First-principles data

SevenNet-0 (machine-learned potential) gives Hg₂STe in R3m (+0.75% uniaxial strain along [11-20]) an E(ε) − E(0) of 0.115 meV/atom and a stress along the uniaxial loading direction (positive for tension) of 0.152 GPa. MACE-MPA-0 (machine-learned potential) gives indium gallium aluminum oxide (InGaAl₂O₆) in Cm (+1.5% biaxial strain in the (010) plane) an E(ε) − E(0) of 4.852 meV/atom and an avg. in-plane stress (+ = tension) of 4.541 GPa. RPBE predicts that zirconium tin carbide (ZrSn₃C₄) in P-43m (+1.5% uniaxial strain along [001]) (remark: doubtful: it includes the strain energy of another functional's geometry) has an E(ε) − E(0) of -1.283 meV/atom. PET-OMAD-S (machine-learned potential) gives Na6Sn2S7 in C2/c (-2.25% biaxial strain in the (100) plane) an E(ε) − E(0) of 2.871 meV/atom and an avg. in-plane stress (+ = tension) of -0.845 GPa. PW91 gives CdHgBe3Se5 in Imm2 (+2.4% uniaxial strain along [100]) (remark: doubtful: it includes the strain energy of another functional's geometry) an E(ε) − E(0) of 2.810 meV/atom. RPBE predicts that Ruddlesden-Popper ZrBa₂O₄ (+3% uniaxial strain along [110], other dimensions held) (remark: doubtful: it includes the strain energy of another functional's geometry) has an E(ε) − E(0) of -0.527 meV/atom. SevenNet-0+D3(BJ) (machine-learned potential) predicts that GaInSeTe in R3m (-2% biaxial strain in the (0001) plane) has an E(ε) − E(0) of 3.753 meV/atom and an avg. in-plane stress (+ = tension) of -1.038 GPa. r2SCAN+D3(BJ) gives H₂TeO₄ in P2₁2₁2₁ (-2.25% biaxial strain in the (001) plane, other dimensions held) an E(ε) − E(0) of 3.641 meV/atom and an avg. in-plane stress (+ = tension) of -1.895 GPa. MACE-MPA-0 (machine-learned potential) predicts that SnSiGe₂ in R3m (+2.4% biaxial strain in the (0001) plane, other dimensions held) has an E(ε) − E(0) of 11.41 meV/atom and an avg. in-plane stress (+ = tension) of 2.802 GPa. GGA-PBE gives tetragonal PbTiO3 in P4mm (-2.25% uniaxial strain along [001]) an E(ε) − E(0) of 0.854 meV/atom and a stress along the uniaxial loading direction (positive for tension) of -0.570 GPa. r²SCAN gives SnSi₄C₅ in P3m1 (-3.6% biaxial strain in the (0001) plane) an E(ε) − E(0) of 53.35 meV/atom and an avg. in-plane stress (+ = tension) of -22.02 GPa. GGA-PBEsol predicts that B12GeC2 in Cm (+2.4% uniaxial strain along [001], other dimensions held) has an E(ε) − E(0) of 6.937 meV/atom and a stress along the uniaxial loading direction (positive for tension) of 11.99 GPa.